DFT results

| compound | space group | theory | result | experiment |
|---|---|---|---|---|
| C₂H₈BiGeNS₄ | P2₁, no. 4 | r2SCAN+rVV10 | density 3.25 g/cm³ | - |
| Li₃NdPm₂Te₆ | C2/m, no. 12 | r2SCAN+rVV10 | nearest neighbours (Li–Te) 3.05 Å; nearest neighbours (Pm–Te) 3.14 Å; nearest neighbours (Nd–Te) 3.16 Å | - |
| Rh₄Y₃Zn₄ | Immm, no. 71 | DFT-r2SCAN | formation energy -0.65 eV per atom | - |
| CuGeInS₄ | I4̄, no. 82 | DFT-r2SCAN | bulk modulus 44 GPa | - |
| Al₄Ca₂MgPd₃ | P4̄m2, no. 115 | DFT-r2SCAN | reflectance (450 nm) 62 %; reflectance (550 nm) 77 %; reflectance (633 nm) 82 %; reflectance (650 nm) 82 % | - |
| AgH₆IrNa₂ | P3̄m1, no. 164 | DFT-r2SCAN | formation energy -0.30 eV per atom | - |
| C₁₄H₁₂ClNO₂ | P1̄, no. 2 | r2SCAN+rVV10 | quadrupole coupling size (Cl) 68.1 MHz; highest NQR line (Cl) 34.1 MHz | - |
| Ag₁₂GaMg₇ | R3m, no. 160 | DFT-r2SCAN | volume 17.6 Å³ per atom | - |
| C₄H₈Cl₃MnN | Cmc2₁, no. 36 | r2SCAN+rVV10 | electrons per atom (filled shells, C 2p) 2.9; band centre from the valence band top (filled shells, C 2p) -5.43 eV; electrons per atom (filled shells, Cl 3p) 5.7; band centre from the valence band top (filled shells, Cl 3p) -2.65 eV | - |
| disilver selenide (Ag₂Se) | Cmcm, no. 63 | DFT-r2SCAN | electron density of states mass 0.46 m_e; effective density of conduction states at 300 K 7.9e+18 per cm³; distance to the next conduction band 0.22 eV; hole mass 0.51 m_e; hole density of states mass 0.81 m_e; effective density of valence states at 300 K 1.8e+19 per cm³ | Ag2Se (P212121): hole mass = 0.54 m_e |
| Fr₂GeLi₂O₄ | P1̄, no. 2 | DFT-r2SCAN | hole mass (at 17° from [10−1]) 3.2 m_e; hole mass (at 17° from [101]) 4.2 m_e; hole mass (at 8° from b) 22 m_e | - |
| AcCoO₄Rb | P2₁/m, no. 11 | r2SCAN+U | mean Bader charge (Rb) 0.87 e; mean Bader charge (Co) 1.64 e; mean Bader charge (Ac) 2.29 e; mean Bader charge (O) -1.20 e | - |
| Sr2CaZn3Sn4 | P-4m2 | DFT-r2SCAN | states at the Fermi level 0.20 per eV per atom | - |
| GaZn₂Zr₂ | Cmmm, no. 65 | DFT-r2SCAN | permittivity at 633 nm (ε1) 2.9; permittivity at 633 nm (ε2) 19 | - |
| K(IF5)2(HF2) | I4/mcm | r2SCAN shifted to the HSE06 gap | refractive index at long wavelengths 1.52; electronic permittivity 2.32; refractive index at 589 nm 1.54; birefringence at long wavelengths 0.063; birefringence at 589 nm 0.067; Abbe number 45 | - |
| Ca4PdAu2 | R-3m | DFT-r2SCAN | states at the Fermi level per eV per atom of its element (Ca 3d) 0.63; states at the Fermi level per eV per atom of its element (Pd 4d) 0.056; states at the Fermi level per eV per atom of its element (Au 5d) 0.034 | - |